DFT results

With r2SCAN meta-GGA, we obtain for Mg2HgC3N6 (C2/m) a mean distance d_avg of the 6 nearest atoms from the Mg site of 2.205 angstrom. Calculations on MgV3O8 (magnesium vanadium oxide) (C2/m) with r2SCAN meta-GGA yield a mean distance d_avg of the 6 nearest atoms from the Mg site of 2.100 angstrom. With HSE06 hybrid DFT, we obtain for Cd3Mg3S4Se2 (C2/m) a mean distance d_avg of the 6 nearest atoms from the Mg site of 2.663 angstrom. Calculations on Mg3Hg3Se5Te (C2/m) with r2SCAN meta-GGA yield a mean distance d_avg of the 6 nearest atoms from the Mg site of 2.858 angstrom.